Simulation summary

compound; symmetry; method; remark; formation energy [eV per atom]
Au1 Ba2 Sr1; P4/mmm; BEEF-vdW; -; -0.4
Al3 Cu2 Y1; P6/mmm; DFT-PBEsol; -; -0.4
ordered Sn0.2Ge0.2Si0.6; R3m; vdW-DF3-opt1; doubtful: it includes the strain energy of another functional's geometry; 0.1
Mg7 S5 Se1 Te1; R3m; DFT (LDA); doubtful: it includes the strain energy of another functional's geometry; -1.3